First-principles data

Fe3Sn (space group P63/mmc), (0001) surface, 6.4 Å film
functional: DFT-PBEsol
work function φ: 4.67 eV

NbTaP₂(100) (space group Imm2), d_slab = 8.3 Å
functional: DFT-PBE
work function φ: 4.63 eV

ZrCo₂Si₂(100) (space group I4/mmm), d_slab = 5.6 Å
functional: DFT (LDA)
work function φ: 4.72 eV

Al₆VY(100) (space group I4mm), d_slab = 6.0 Å
functional: DFT-PBEsol
work function φ: 4.11 eV

Cr, (111)-oriented film, thickness ~11 Å, Co replacing the outermost Cr atoms
functional: rVV10
work function φ: 4.76 eV

TaNbSb2 (space group Imm2), (010) surface, 9.3 Å film
functional: DFT-PBE
work function φ: 4.54 eV

GeP₃(10-11) (space group R-3m), d_slab = 10.3 Å
functional: DFT-PBE
work function φ: 4.42 eV

Ni2In3 (space group P-3m1), (10-10) surface, 7.5 Å film
functional: DFT-PBE
work function φ: 4.30 eV

CuSe₂(100) (space group Pnnm), d_slab = 5.0 Å
functional: DFT-PBEsol
work function φ: 5.09 eV

HfZrCN (space group R3m), (11-20) surface, 8.2 Å film
functional: DFT-r2SCAN
work function φ: 3.04 eV

beta-tin Si(110) (space group I4₁/amd), d_slab = 16.9 Å
functional: DFT-PBEsol
work function φ: 4.78 eV
measured: Si (Fd-3m): work function = 4.7 eV (single crystal, (110) face, clean reconstructed surface)

Al3Ni (space group Pm-3m), (111) surface, 13.3 Å film
functional: r2SCAN+rVV10
work function φ: 4.11 eV

Mn3Ir, (0001) film, about 8 Å thick, with Mg for the outermost Mn
functional: DFT (LDA)
work function φ: 3.91 eV

fcc In(001), d_slab = 7.0 Å
functional: DFT-PBE
work function φ: 3.88 eV
measured: In (I4/mmm): work function = 4.1 eV

YBr (space group P-3m1), sheet, 2 layers
functional: DFT (LDA)
work function φ: 4.74 eV

MoSeTe, neutral Mo_Se defect in a sheet, supercell of 36 atoms
functional: DFT-PBEsol
remark: doubtful
work function φ: 4.38 eV

ZnRu₂Si(110) (space group P4/mmm), d_slab = 6.2 Å
functional: DFT-PBEsol
work function φ: 4.85 eV

CoB(001) (space group Pnma), d_slab = 3.9 Å
functional: DFT (LDA)
work function φ: 5.54 eV

trigonal Te (space group P3121), (10-11) surface, 12.6 Å film
functional: DFT-PBEsol
remark: doubtful: the cells may differ in a second way, such as a distortion that only some of them made, so their differences needn't come from the stated change
work function φ: 4.85 eV
measured: Te (A8, P3121): work function = 4.73 eV (thermionic)

NiPd(10-10) (space group R-3m), d_slab = 3.8 Å
functional: DFT (LDA)
work function φ: 5.30 eV

η-AuSn4 (space group Ccce), (001) surface, 13.1 Å film
functional: DFT-PBE
work function φ: 4.23 eV

TiGeSi (space group Fdd2), (100) surface, 6.2 Å film
functional: PW91
work function φ: 4.06 eV

AuPt, (110) film, about 8 Å thick, with Li for the outermost Au
functional: DFT-PBE
work function φ: 4.19 eV

NbSbF (space group R3m), (11-20) surface, 7.6 Å film
functional: DFT-PBEsol
work function φ: 4.83 eV